First-principles data

O10Pr3Re2 [C2/m] by r2SCAN+rVV10 -> electrons' distance to the next band at their edge 0.47 eV, holes' least distance to the next band, among the states near their edge 0.86 eV, hole mass in the lightest direction 5.90 mₑ, hole mass in the heaviest direction 31.71 mₑ, distance from the holes' edge to the other spin's 0.00 eV, holes' distance to the next band at their edge 1.06 eV